Simulation summary

| Crystal | Space group | System | Theory | Remark | Result |
|---|---|---|---|---|---|
| Ag on B's site in free-standing monolayer h-BN | - | - | HSE | such sites, shapes and spins missed their lab check | distance from the Ag atom to its nearest neighbour, N (charge +1) 2.10 Å; Bader charge of the Ag atom (charge +1) 0.80 e; net spin moment (charge 0) 2 μB; distance from the Ag atom to its nearest neighbour, N (charge 0) 2.08 Å; Bader charge of the Ag atom (charge 0) 0.78 e; net spin moment (charge -1) 1 μB |
| wurtzite GaN | - | Ag at an interstitial site (Ag_{i}) | HSE | - | distance from the Ag atom to its nearest neighbour, N (charge +1) 2.06 Å |
| α-Si3N4 | P31c, trigonal | Ag dopant on a Si site (AgSi), Wyckoff 6c, CN = 4 (N), d_avg = 1.74 Å | HSE | - | distance from the Ag atom to its nearest neighbour, N (charge -2) 2.04 Å; displacement of the Ag atom from the lattice site (charge -2) 0.22 Å; distance from the Ag atom to its nearest neighbour, N (charge -3) 2.07 Å; displacement of the Ag atom from the lattice site (charge -3) 0.68 Å |